First-principles data

HgCaF4 (P4/mmm) was studied in r2SCAN (remark: doubtful), where its reciprocal of the direction-averaged inverse hole effective mass equals 4.846 m_0.
HgMg5S2Se2Te2 (P1) was studied in r2SCAN (remark: doubtful), where its reciprocal of the direction-averaged inverse hole effective mass equals 0.735 m_0.